Computed values

At the ωB97M-V//ωB97X-D3(BJ) level, gaseous Ru(C6H6)2 (name: bis(benzene)ruthenium) (remark: not checked against measurements) shows a vertical ionization energy of 6.37 eV and an adiabatic ionization energy of 5.31 eV. According to PBEsol ΔSCF on r2SCAN+rVV10 geometries, an N atom (in C2H6N; bonded to 2 C, and to Ga of the surface) of reacted ZrCp(NMe2)3 (split into C9H17N2Zr (on O and Zn) and C2H6N (on Ga)) on bare a-InGaZnO₄ (adsorption density 0.86 nm⁻²) (remark: not checked against measurements; one small patch, and a learned potential made the glass; other products may be lower) has a core-level N 1s binding-energy shift (relative to N bonded to 2 C and Zr in gaseous ZrCp(NMe2)3) of 0.75 eV. At the transition-state theory on HSE06-D3(BJ)//r2SCAN+rVV10 level, (1-ethyl-1,4-cyclohexadiene)(ethylbenzene)ruthenium adsorbed on model SiOCH: methylated a-SiO₂, 2.8 Si-CH₃ nm⁻², 1.4 OH nm⁻² (10 Pa gas pressure, 1.45 nm² cell) (remark: not checked against measurements; one patch of a glass that a learned potential made; the slab may have a lower form) shows a log10 of the equilibrium fractional coverage by the intact molecule, ignoring reactions (250 °C) of -5.8. According to PBEsol on rescaled r2SCAN geometries, the C–vacancy complex in W (Im3̄m) (C adjacent to 5 W, including the cost of creating the vacancy, diamond as the carbon source) (remark: not checked against measurements) has a solution energy (without zero-point energy) of 3.23 eV. At the ωB97M-V//ωB97X-D3(BJ) level, dissociative electron attachment to gas-phase TaCl₄(OH) producing TaCl₄⁻ and OH (remark: not checked against measurements; a ground state's spin is unsure) shows a thermochemical threshold energy at 0 K of 2.36 eV. At the r2SCAN with half a core hole level, an O atom (of a hydroxyl; neighbours Zn at 2.16 Å (which has 4 O), In at 2.25 Å (5 O), Zn at 2.26 Å (5 O); H at 0.974 Å; 0.97 Å from the defect) at interstitial H (charge +1; as a hydroxyl; nearest metals Zn at 2.2 Å, Zn at 2.3 Å, In at 2.7 Å, In at 2.8 Å and Zn at 2.9 Å) in amorphous ternary oxide containing indium and zinc in a mole ratio of 1 to 3 (broadened by 1 eV, energy scale aligned to the experimental peak of ZnO) (remark: such values missed their lab check; a learned potential made the glass) shows an onset of the O K-edge absorption (where the cross-section reaches 0.25 Mb) of 533.15 eV, a centroid of the O K-edge absorption (over 528 to 548 eV) of 539.35 eV, a peak energy of the O K-edge absorption (1st of 2 peaks) of 536.3 eV and a peak energy of the O K-edge absorption (2nd of 2 peaks) of 538.0 eV. At the binary-encounter-Bethe (BEB) theory on Hartree-Fock orbitals with an ωB97M-V threshold level, gaseous Te(SiMe3) (name: (trimethylsilyl)tellurium) (remark: not checked against measurements) shows a total electron-impact ionization cross section at 10 eV of 0.623 Å², a total electron-impact ionization cross section at 12 eV of 1.84 Å², a total electron-impact ionization cross section at 15 eV of 3.91 Å², a total electron-impact ionization cross section at 20 eV of 8.00 Å², a total electron-impact ionization cross section at 30 eV of 13.3 Å² and a total electron-impact ionization cross section at 50 eV of 16.9 Å². At the vdW-DF2 level, Me3In adsorbed on clean Co(0001) (coverage 1.19 per nm², reacted: split into InCH3 (on Co) and 2 × CH3 (on Co), 2 In-C bonds opened) shows a shortest bond from adsorbate In to surface Co of 2.60 Å. According to PBEsol (partly with r2SCAN force constants) + T-matrix and Boltzmann transport, a vacant O lattice site in beta-Ga₂O₃ (C2/m) (3-fold O site (2 tetrahedral Ga neighbors), q = +2, without phonon–carrier scattering, isotropic average) (remark: the same calculation in r2SCAN missed its lab check on dopants that give free carriers; the defect's scattering is probably a little low; a lower structure may have been missed; this charge state may not be the stable one) has a lattice thermal conductivity at 300 K (1e17 defects/cm³) of 17.0 W/(m K), a lattice thermal conductivity at 300 K (1e18 defects/cm³) of 16.9 W/(m K), a lattice thermal conductivity at 300 K (1e19 defects/cm³) of 16.2 W/(m K), a lattice thermal conductivity at 300 K (1e20 defects/cm³) of 12.5 W/(m K) and a lattice thermal conductivity at 300 K (1e21 defects/cm³) of 6.53 W/(m K). According to HSE06 (partly with r2SCAN force constants) + T-matrix and Boltzmann transport, substitutional B on the Si site (B(Si)) in zinc-blende Ge₀.₅Si₀.₅ (modeled as ordered, q = -1 defects at 1E20/cm³, no phonon scattering by electrons or holes) (remark: the same calculation in r2SCAN missed its lab check on dopants that give free carriers; the real, disordered material conducts heat much less well) has a lattice thermal conductivity at 300 K (free paths limited by boundaries to 20 nm) of 9.38 W/(m K), a lattice thermal conductivity at 300 K (free paths limited by boundaries to 100 nm) of 23.4 W/(m K) and a lattice thermal conductivity at 300 K (free paths limited by boundaries to 1000 nm) of 55.4 W/(m K). At the DFT-HSE06 level, a pair made of substitutional Mg on the Hf site and substitutional N on the O site (Mg(Hf)–N(O)) in m-HfO₂ (lowest formation energy configuration for each q) (remark: the supercell may bias an open shell's anisotropy; a charge isn't stable at this strain; not checked against measurements) shows a transition level above the valence band top at -2% biaxial strain in the (001) plane (+2/+1) of 2.084 eV. At the rev-vdW-DF2 level, interstitial H at the coincidence interface of Pnma NiSi(010) with two sheets of graphene (one solute atom per 1.13 nm², matched at 4:21 surface cells, rotated by 12.6°, graphene strained by 2.4% and 1%) (remark: not checked against measurements; an idealized interface, with no sites tried inside the graphene) shows a segregation energy from an interstitial site in bulk NiSi (negative if bound) (most stable site) of -1.47 eV.